Calculated properties

kotulskite (palladium monotelluride) (space group P63/mmc, hexagonal) by HSE06 hybrid DFT -> lowest optical phonon at the zone centre (negative if imaginary) 77.64 cm⁻¹
MgCd3SeTe3 (space group R3m) by N12 -> volume 32 Å³ per atom